{"compound": "single W adatom on 3% biaxially tensile-strained Cu(111)", "method": "r2SCAN+rVV10", "nearest-neighbour distance to Cu at the saddle point for the most facile hop [Å]": 2.47, "transition-state height above the clean surface's topmost atom, for the lowest-barrier hop [Å]": 1.90, "Bader charge at the saddle point for the most favorable hop [e]": 0.25, "magnitude of the adatom's Hirshfeld magnetic moment (spin only) at the easiest hop's transition state [μB]": 3.70}